sphalerite ZnTe, O on the Te site (OTe), neutral, O relaxed off the site | GGA-PBEsol | on-site force constant of O along the softest direction: 2.8 eV/Å² | O self-force constant in the principal direction of intermediate stiffness: 12.6 eV/Å² | on-site force constant of O along the stiffest direction: 12.6 eV/Å²